Within r2SCAN, a Zn atom (bonded to 5 O; to 4 O without the defect; 3.68 Å from the defect) at interstitial H (charge -1; as a hydroxyl; nearest metals Zn at 2.4 Å, Ga at 2.5 Å, Ga at 2.7 Å, Zn at 2.9 Å and Zn at 2.9 Å) in amorphous InGaZnO₄ (remark: not checked against measurements; a learned potential made the glass; it may ionize in a larger cell; metals trap two of the electrons, and in HSE06 such forms are almost never as stable as charge +1; without the cell's charged background, about 0.2 eV higher per unit of positive charge; with the core hole its sign may differ) is found to have a Zn 1s binding energy shift in the initial-state approximation, relative to the Zn mean in the pristine film of -0.19 eV and an initial-state Zn 1s core-level binding energy shift relative to the same atom in the defect-free structure of -0.39 eV.